DFT results

Q: What does r2SCAN, for the best-conducting or the mean polarisation give for Pt₂Ni₃B₂ [#15] (remark: above a zero of ε1 at 2.40 eV that is too damped to count)?
A: The lowest plasmon resonance energy (max-conductivity or avg. polarization) is 19.07 eV.

Q: What does DFT-r2SCAN give for SnCu₄Mg [#216]?
A: The magnetic moment per atom is 0.0 μB per atom.

Task: estimate the r2SCAN+rVV10 result for GaInZnSe₄ [#82].
Answer: shear modulus G 24 GPa and elastic modulus 60 GPa

Task: estimate the DFT-r2SCAN result for the (1 1 0) surface of L12 Cu₃Pt.
Answer: vacuum work function 4.7 eV